Calculated properties

RuAl(110)/SiO₂(0001) coincidence interface (α-quartz, O-terminated), Cl on Al site, 1.26 nm² of interface per solute atom, surface cell ratio 10:6, relative rotation 0°, residual SiO₂ strain 1.1% / -1%
functional: RPBE
remark: not checked against measurements; an idealized interface, with no sites tried inside the SiO2; the partner has distorted; the host has moments that may be an artifact; the interface was relaxed in a higher electronic state; the solute relaxes over 1 Å off that site
minimum segregation energy over all sites, relative to a substitutional site in bulk RuAl (negative if bound): -4.14 eV

cobalt substituting for ruthenium at the Σ9 (221)[11̄0] symmetric tilt grain boundary in CsCl-type RuAl, solute on the Ru site 2.9 Å away from the interface plane, boundary area of 0.80 nm² per solute atom
functional: r2SCAN
remark: not checked against measurements
E_seg relative to a substitutional site in bulk RuAl (negative if bound): -0.18 eV